DFT results

A15 AuTa$_3$, +1% biaxial strain parallel to (001), zero out-of-plane strain by r2SCAN → electronic DOS in a window of about ±0.2 eV centered on the Fermi energy 1.383 states/eV per atom, strain-induced change in total energy 5.512 meV atom⁻¹, average in-plane stress (tensile positive) 4.994 GPa
Ru2Pt3Ag (P4/mmm) by vdW-DF2 → electronic DOS in a window of about ±0.2 eV centered on the Fermi energy 1.333 states/eV per atom